Calculated properties

| Compound | Symmetry | Case | Theory | Remark | Result |
|---|---|---|---|---|---|
| Mg4CdZnS6 | P2/m, monoclinic | 4 GPa | optB88-vdW | - | electron effective mass 0.30 m_e |
| ZrPdAg | I4mm | - | DFT (r2SCAN) | - | bulk modulus 143 GPa |
| Ta3Ru4Ti | I4/mmm, tetragonal | - | DFT (PBEsol) | - | density of states within about 0.2 eV of the Fermi level 0.863 states/eV per atom; shear modulus (Hill average) 93.30 GPa; Young's modulus (Hill average) 250.5 GPa; elastic constant C11 379.7 GPa; elastic constant C12 213.8 GPa; elastic constant C13 210.4 GPa |
| SrAu3Sn | P4/nmm, tetragonal | - | DFT (PBEsol) | without LO-TO splitting | highest zone-center phonon 212 cm-1 |
| Ag2UO4 | I4/mmm, tetragonal | - | SevenNet-0 (machine-learned potential) | - | formation energy -1.76 eV/atom |
| ZrNi2Si2 | I4/mmm | +2.25% shear strain between [100] and [001] | DFT (r2SCAN) | - | mean distance to the nearest neighbour 2.369 Å; shortest distance from Si to its first shell of neighbours 2.242 Å; longest distance from Si to its first shell of neighbours 2.327 Å |
| Cu2MgCl4 | Aem2 | at 1.5 GPa | DFT (PBEsol) | doubtful | hole mass (harmonic mean over directions) 1.570 m_e |
| NaBaZnBi | F-43m, cubic | - | DFT (PBEsol) | - | Poisson's ratio (Hill average) 0.303; longitudinal speed of sound in a polycrystal 2.701 km/s; transverse speed of sound in a polycrystal 1.435 km/s; elastic Debye temperature 151.4 K |
| KNaNb2O6 | Cm, monoclinic | - | MACE-MPA-0 (machine-learned potential) | doubtful | formation energy -2.59 eV/atom |
| Sb4SeS2 | R-3m, rhombohedral | - | r2SCAN+rVV10 | - | formation energy -0.18 eV/atom |
| HfTiIr4Zn2 | I-4m2, tetragonal | under biaxial strain of -1.6% in the (001) plane | PET-OMat-S (machine-learned potential) | - | energy relative to the unstrained cell 1.789 meV/atom; mean in-plane stress, positive in tension -0.829 GPa |
| MnTiVO4 | Cm, monoclinic | under biaxial strain of +1.6% in the (010) plane | DFT (PBEsol) | - | lattice constant a 10.52 Å; lattice constant b 2.891 Å; lattice constant c 5.401 Å; density 4.966 g/cm³; mean distance to the nearest neighbour 1.995 Å; shortest distance from O to its first shell of neighbours 1.971 Å |
| NaLaZr2O6 | Pmn21, orthorhombic | - | hybrid DFT (HSE06) | - | formation energy -3.38 eV/atom |
| NpAl3 | Pm-3m, cubic | - | SCAN+rVV10 | not the ground state | volume 18.6 Å³/atom |
| MoCo3 | I4/mmm | - | DFT (PBEsol) | - | density of states within about 0.2 eV of the Fermi level 1.015 states/eV per atom; mean Fermi velocity 2.506 10⁵ m/s; spin polarisation near the Fermi level -12.39 %; largest spin moment on one atom 0.916 μB |
| Hf4Si2CP | P-3m1, trigonal | - | DFT-LDA | - | density of states within about 0.2 eV of the Fermi level 0.537 states/eV per atom |
| Y2Ru2O7 | Fd-3m, cubic | under biaxial strain of -2% in the (001) plane | DFT (PBEsol) | doubtful | volume 11.4 Å³/atom |
| YInIr2O7 | Imma | - | DFT (PBEsol) | - | density of states within about 0.4 eV of the Fermi level 0.449 states/eV per atom; shear modulus (Hill average) 94.70 GPa; Young's modulus (Hill average) 247.2 GPa; Poisson's ratio (Hill average) 0.305; longitudinal speed of sound in a polycrystal 6.073 km/s; transverse speed of sound in a polycrystal 3.215 km/s |
| Cs2LiCoF6 | P-3m1, trigonal | - | LDA+U | - | magnetic moment 0.40 μB/atom |
| CuInBr4 | C2/m | - | PBE0 | - | theoretical smallest direct gap 2.025 eV |
| W5Mo4 | I4/mmm, tetragonal | - | DFT (r2SCAN) | - | lattice constant a 9.493 Å; lattice constant c 3.166 Å; density 15.17 g/cm³; mean distance to the nearest neighbour 2.739 Å; shortest distance from W to its first shell of neighbours 2.740 Å; longest distance from W to its first shell of neighbours 2.742 Å |
| Pt5InGe | P4/mmm, tetragonal | - | r2SCAN+SOC | doubtful: it includes the strain energy of another functional's geometry | formation energy -0.40 eV/atom |
| PbSiGe2 | Pmm2, orthorhombic | - | DFT-LDA | - | density of states within about 0.2 eV of the Fermi level 0.125 states/eV per atom |
| HfTa2S2Se4 | P3m1, trigonal | under biaxial strain of +4.5% in the (0001) plane | HSE06+D3(BJ) | - | density of states within about 0.2 eV of the Fermi level 0.405 states/eV per atom |
| TiMoReSe6 | Cm, monoclinic | -3.6% biaxial strain parallel to (010), zero out-of-plane strain | vdW-DF3-opt1 | - | density of states within about 0.2 eV of the Fermi level 0.269 states/eV per atom |
| SrCaY4O8 | Amm2, orthorhombic | +2.4% biaxial strain parallel to (001), zero out-of-plane strain | DD-r2SCANH | - | theoretical smallest direct gap 5.903 eV |
| Y5LiIn4 | P4/mmm, tetragonal | +2.4% [100] uniaxial strain, lateral dimensions fixed | DFT (r2SCAN) | - | density of states within about 0.2 eV of the Fermi level 0.675 states/eV per atom; energy relative to the unstrained cell 3.157 meV/atom; uniaxial stress, positive in tension 1.610 GPa |
| NbCo2Ir | Fm-3m, cubic | - | DFT (r2SCAN) | - | density 12.25 g/cm³; mean distance to the nearest neighbour 2.608 Å; lattice constant a 6.024 Å; mean distance from the Ir site to its 8 nearest neighbours 2.608 Å |
| Ba3As2Sb | P-62m, hexagonal | - | PET-OMat-S (machine-learned potential) | - | volume 39.5 Å³/atom |
| Na4SO5 | I4, tetragonal | - | hybrid DFT (HSE06) | - | volume 11.8 Å³/atom |
| hcp Ar | - | - | PET-MAD-S 1.6+D3(BJ) (machine-learned potential) | - | volume 37.0 Å³/atom |
| MoSi4C5 | R3m | -0.5% biaxial strain in the (0001) plane | DFT (PBEsol) | - | volume 10.7 Å³/atom |